Calculated properties

## near-interface germanium interstitial in HfO2/SiO2/strained Si0.75Ge0.25(001) (lattice-matched in plane to Si), 2.3 Å into the amorphous SiO2 from interface 4, the lower (001) face of Si0.75Ge0.25 against SiO2, bonded to 3 O at charge +2, bonded to 1 H + 1 O + 1 Si at charge 0
hybrid DFT (HSE06) results
remark: one site in one model; this method missed its lab check
A_iso(73Ge) of the atom with the highest spin population, q = +1: 7.3 MHz